Calculated properties

We ran DFT-PBEsol on arsenic volume diffusion in crystalline fcc copper (remark: the same calculation in r2SCAN missed its lab check) and found that its Em of the substitutional As–Cu vacancy pair is 0.82 eV.